Computed values

crystal	system	theory	remark	result
Pt (111), bare	reaction hexyne → C6H9* + H* (by C-H scission; hexyne = 3-hexyne), slab cell with a surface area of 1.07 nm²	rev-vdW-DF2//r²SCAN+rVV10	r2SCAN+rVV10 missed its lab check on barriers; its electronic state is in doubt	surface reaction barrier starting from the adsorbed state 0.89 eV; apparent activation energy relative to the separated reactants -1.95 eV
unsaturated bond on a Ga atom bonded to three N atoms, close to the interface of SiO2 on the polar faces of GaN	0.7 Å into the GaN from interface 1, the Ga face, (0001), of GaN against SiO2, total charge 0, reaction: Ga-H + H2O → Ga-OH + H2	RPBE	one path at one site in one model; an end point may not be fully relaxed; not checked against measurements	energy of the initial state with respect to a lone neutral passivated site and a free H2O molecule -1.01 eV